Calculations on C8H8CdN4S2 (C2/c) with r2SCAN+rVV10 yield an elastic constant (C44) of 6.1 GPa, an elastic constant (C55) of 9.5 GPa, an elastic constant (C66) of 5.0 GPa, an elastic constant (C15) of 3.0 GPa, an elastic constant (C25) of 6.0 GPa and an elastic constant (C35) of 7.1 GPa.
Calculations on copper titanate (CuTiO3) (#2) with r2SCAN meta-GGA yield an elastic constant (C24) of 44.2 GPa, an elastic constant (C25) of -7.3 GPa, an elastic constant (C26) of 31.2 GPa, an elastic constant (C34) of 59.8 GPa, an elastic constant (C35) of -36.0 GPa and an elastic constant (C36) of 26.1 GPa.
With r2SCAN meta-GGA, we obtain for Al4Ga3AgLa2 (#115) an elastic constant (C11) of 127 GPa, an elastic constant (C12) of 44.4 GPa, an elastic constant (C13) of 56.7 GPa, an elastic constant (C33) of 141 GPa, an elastic constant (C44) of 48.5 GPa and an elastic constant (C66) of 50.8 GPa.
With r2SCAN+rVV10, we obtain for C17H14CoN2O4 (#2) an elastic constant (C11) of 47.1 GPa, an elastic constant (C12) of 11.6 GPa, an elastic constant (C13) of 8.5 GPa, an elastic constant (C22) of 39.9 GPa, an elastic constant (C23) of 12.5 GPa and an elastic constant (C33) of 31.8 GPa.